Computed values

According to r2SCAN, a Ga atom (bonded to 4 O; 3.20 Å from the defect) at interstitial H (charge -1; as H on metal; nearest metals In at 1.9 Å, In at 2.1 Å, In at 2.8 Å, In at 2.8 Å and Zn at 2.9 Å) in amorphous InGaZnO4 of low density (4.75 g/cm³) (remark: such values missed their lab check; a learned potential made the glass; the structure isn't a minimum in HSE06; usually not the lowest form at this charge) has a quadrupole interaction constant C_Q of the ⁷¹Ga nucleus of 20.0 MHz and an EFG asymmetry parameter η of 0.26. At the transition-state theory on PBEsol level, an iridium adatom on tungsten (211) (remark: the same calculation in r2SCAN+rVV10 missed its lab check on barriers; the search for paths was incomplete; a saddle lies slightly off the traced path) shows a site-to-site jump frequency per path along the second-easiest direction at 25 °C of 4.2e-16 s⁻¹, a site-to-site jump frequency per path along the second-easiest direction at 100 °C of 1.3e-10 s⁻¹, a site-to-site jump frequency per path along the second-easiest direction at 250 °C of 0.00026 s⁻¹ and a site-to-site jump frequency per path along the second-easiest direction at 400 °C of 0.77 s⁻¹. At the ωB97M-V/SMD//B3LYP-D4 level, Si–Si bond breaking by F⁻ attack on SiH2(OH)-Si(SiH3)3 in water (cluster model for Si) (3 added explicit waters, c(etchant) = 1 mol/L, along the associative path) (remark: this method missed its lab check) shows a ΔG of the reactant complex vs. separated reactants (25 °C) of 19.3 kJ mol⁻¹, a first transition-state free energy referenced to the reactants at infinite separation (silicon–fluorine bond formation, 25 °C) of 33.2 kJ mol⁻¹, a Gibbs free energy at 25 °C of adduct intermediate Int1 referenced to the infinitely separated reactants of 27.5 kJ mol⁻¹, a ΔG(separated reactants → TS2) for Si–Si bond cleavage at 25 °C of 43.0 kJ mol⁻¹, a ΔG(IM2) relative to isolated reactants (bond cleaved, new group on central atom, T = 25 °C) of 4.1 kJ mol⁻¹ and a Gibbs energy ΔG of transition state 3 (hydrogen transfer step) with respect to infinitely separated reactants at 25 °C of 20.4 kJ mol⁻¹. At the HSE06 level, Er on C's site in 3C-SiC (F-43m) (remark: a less sure level; may be too deep; a lower state may be missing; a charge may not be stable; not checked against measurements; 4f levels left out) shows a transition level ε(0/+) measured from the VBM of 1.82 eV and a transition level ε(0/+) measured down from the CBM of 0.41 eV. Measurements on SiC (4H, P63mc) find a defect level above the valence band of 0.75 eV (for Er, donor, DLTS). Measurements on SiC (6H, P63mc) find a defect level above the valence band of 0.78 eV (for Er, donor, DLTS).